According to r2SCAN, CuPdSb4 [P21/c, no. 14] has a mean Bader charge on palladium atoms of -0.55 e, a mean Bader charge on copper atoms of -0.13 e and a mean Bader charge on antimony atoms of 0.17 e.